DFT results

P63/mcm Zr5Ge3(0001) on P63/mmc Ru(0001); r2SCAN+rVV10; work of separation per unit area 4.03 J/m^2; closest atomic contact across the interface 2.47 angstrom; contact potential -1.09 eV
CaO2H2(0001) on a HgI2(001) substrate; r2SCAN+rVV10; work of separation per unit area 0.183 J/m^2; closest atomic contact across the interface 2.82 angstrom; interfacial dipole energy -0.198 eV